Calculated properties

gas-phase dissociative ionization e⁻ + CrO2(OH)(OtBu) → CrO2(OH) + OtBu⁺ (rearranged) + 2 e⁻ by PBE0-D3(BJ)//ωB97X-D3(BJ) (remark: not checked against measurements; the double hybrid and the other functionals disagree) -> minimum energy thermochemically required for the reaction at 0 K 8.91 eV
bare beta-Si3N4 (0001), band of the N-C stretch of CH2 bonded to C and N (the 4th highest in wavenumber of 4 such; one mode per cell) at the reacting site after the step Hf(NEtMe)4 → Hf(NEtMe)3* + NEtMe*, A_cell = 1.5 nm² by GGA-PBEsol (remark: not checked against measurements; the product may have lower forms) -> infrared intensity per cell for polarization perpendicular to the surface 2.9 km/mol
AlI3* → AlI2* + I* on Al/Ir-terminated IrAl(110) with 2.9 preadsorbed PF3 per nm², lateral cell area: 1.02 nm² by RPBE//rev-vdW-DF2 (remark: an adsorbed state may be short-lived; the saddle has no imaginary mode on a rigid slab; the layer rearranges into a higher form than its reference, and a lower one may exist) -> ETS − EIS, with the adsorbed reactant as initial state 0.17 eV
gaseous GeMe3(NiPr2), name: (diisopropylamino)trimethylgermane by binary-encounter-Bethe (BEB) theory on Hartree-Fock orbitals with an ωB97M-V threshold (remark: not checked against measurements) -> total cross section for ionization by electron impact at 50 eV 28.5 Å², total cross section for ionization by electron impact at 70 eV 30.2 Å², total cross section for ionization by electron impact at 100 eV 29.4 Å², total cross section for ionization by electron impact at 200 eV 23.1 Å², total cross section for ionization by electron impact at 500 eV 13.5 Å², total cross section for ionization by electron impact at 1000 eV 8.12 Å²
amorphous indium gallium oxide with an atomic In:Ga ratio of 1:2, O atom (bonded to 2 In and 1 Ga at 1.83 to 2.15 Å), no defects, quench #5 by r²SCAN (remark: such values missed their lab check; a learned potential made the glass) -> C_Q(¹⁷O) 4.66 MHz, asymmetry parameter η of the electric field gradient tensor 0.43
isolated Fe(ads) at step B (triangular microfacet) of Ti(0001) by transition-state theory on RPBE with PBEsol's prefactor (remark: the same calculation in r2SCAN+rVV10 missed its lab check on barriers; the adatom is metastable, as it's lower once it enters or rearranges the surface; functionals disagree on its spin; the prefactor is assumed, and may be tenfold off; only a scale, as the barrier is under 3 kT) -> periphery-diffusion hopping rate per path along the foot of the step at 400 °C 1.6e+11 s⁻¹
hydroxylated α-quartz SiO2(0001) (9.7 geminal silanols/nm²), etch step (*O)2SiCl2 + HCl(g) + H2O(g) → (*O)SiCl3 + *OH + H2O(g) (HCl breaking the Si-O back bond, with H2O as the proton's relay), 1.44 nm² slab model by HSE06-D3(BJ)//r2SCAN+rVV10 with a CCSD(T) cluster correction (remark: r2SCAN+rVV10 missed its lab check on barriers; a lower path may exist; a proton is already shared or passed in the adsorbed state) -> energy barrier from the adsorbed reactants to the transition state 2.24 eV
splitting of the silicon model compound SiH2(SiH3)-SiH3 at the Si-Si bond by HF in water, 2 extra explicit H2O, [etchant] = 1 M, associative pathway by LC-ωPBE-D3(BJ)/SMD//B3LYP-D4 (remark: this method missed its lab check) -> ΔG(separated reactants → reactant complex) at 25 °C 27.0 kJ mol⁻¹, G(TS1) − ΣG(isolated reactants) at 25 °C (Si–F bond formation and 2 H transfers) 123.0 kJ mol⁻¹, relative Gibbs energy of the intermediate adduct (25 °C, separated reactants taken as zero) 119.7 kJ mol⁻¹, G_TS2 − ΣG(isolated reactants) at 25 °C (cleavage of the Si–Si bond and transfer of H) 130.9 kJ mol⁻¹, product-complex free energy at 25 °C, referenced to the free reactants -38.4 kJ mol⁻¹
solid Cr(C11H10)(CO)3 (C11H10 has SMILES C1=CC2CC1c1ccccc12), molecular crystal, space group No. 33, 4 formula units per primitive cell by rev-vdW-DF2 (remark: this method missed its lab check on differences between like compounds) -> zero-point energy change on sublimation -4.3 kJ mol⁻¹
Re grain-boundary diffusion in fcc Rh along the Σ5 (210)[001] symmetric tilt boundary by RPBE (remark: the same calculation in r2SCAN missed its lab check) -> excess energy of Re on a substitutional site over the most favorable Re configuration there 0.00 eV, excess energy of the Re_Rh–V_Rh defect complex over the most favorable Re state there 0.99 eV, relative energy of the Re interstitial or interstitialcy, referenced to the most stable Re state there 1.09 eV
amorphous oxide with a metal composition of In:Ga:Zn = 3:1:2, O atom (bonded to 2 In and 1 Ga; to 3 In and 1 Ga without the defect; 2.49 Å from the defect) at an O vacancy with one H 2.8 Å away (charge -1; as H on metal; the missing O was bonded to 1 In, 1 Ga and 2 Zn; the metals nearest to the vacant site are Ga at 1.5 Å, In at 1.8 Å, Zn at 2.7 Å, Zn at 2.9 Å and Zn at 3.0 Å) by r²SCAN (remark: not checked against measurements; a learned potential made the glass; it may ionize in a larger cell; metals trap two of the electrons, and in HSE06 such forms are almost never as stable as charge +1; without the cell's charged background, about 0.2 eV higher per unit of positive charge; with the core hole its sign may differ) -> initial-state oxygen 1s core-electron binding energy minus its mean value in the film without defects 0.02 eV, O 1s binding energy shift without final-state effects, relative to the same atom in the absence of the defect -0.18 eV
beta-Ga2O3 (C2/m, no. 12), Ag-on-Ga substitution, charge 0, spin 1, on the Ga site with 6 O at a mean 2.00 Å, about Cs symmetry, nucleus: Ga with 6 O at 1.93 to 2.06 Å, 3.08 Å from the atom with the most spin, mean of 2 alike by HSE (remark: the isotropic part lacks core polarization) -> ⁶⁹Ga isotropic hyperfine coupling -20.1 MHz, anisotropic part (A∥ − a_iso)/2 of the ⁶⁹Ga hyperfine interaction 0.30 MHz
monoclinic HfO2 (P21/c, no. 14), pair made of interstitial N and a Ti-on-Hf substitution, M_tot = 0 μ_B at q = +1, M_tot = 1 μ_B at q = 0, metastable state at q = 0 by HSE (remark: one charge is never the lowest (negative U); such values missed their lab check) -> PL band width W(0 K) for electron capture by the +1 state 0.55 eV
Ta2N (P-3m1, no. 164), free-standing 1.87 nm thick (01-11) film, [11-2-3] transport at 300 K, 24 atomic layers, two Ta-terminated surfaces with an as-cut outer Ta–N interlayer distance of 0.18 Å by RPBE on rescaled r2SCAN geometries (remark: not checked against measurements) -> width-normalised ballistic conductance for a chemical potential shift of -0.2 eV 10.5 G₀/nm, width-normalised ballistic conductance for a chemical potential shift of -0.1 eV 12.0 G₀/nm, width-normalised ballistic conductance for a chemical potential shift of +0.1 eV 15.3 G₀/nm, width-normalised ballistic conductance for a chemical potential shift of +0.2 eV 16.0 G₀/nm
germanium in place of an nickel atom in amorphous Ni50Zr50, averaged over the different sites by PBEsol on r2SCAN geometries (remark: the same calculation in r2SCAN missed its lab check; a learned potential made the glass; only 2 sites gave a value; sites were chosen for an easy hop of the host's atom) -> vacancy-mechanism activation energy referenced to Ni self-diffusion, ΔEm − Eb with Eb positive for attraction 0.09 eV
HfZrO4 (Pc), Ga on Hf's site next to Si on Hf's site, polar orthorhombic phase, Hf and Zr in alternate (001) planes, charge 0, spin 1/2, about C1 symmetry, nucleus: Zr with 7 O at 2.04 to 2.33 Å, 3.45 Å from the atom with the most spin by HSE (remark: a lower, rearranged state exists; the sign means little, as η is near 1) -> ⁹¹Zr nuclear quadrupole coupling constant (NQCC) -31.2 MHz, ηQ 0.92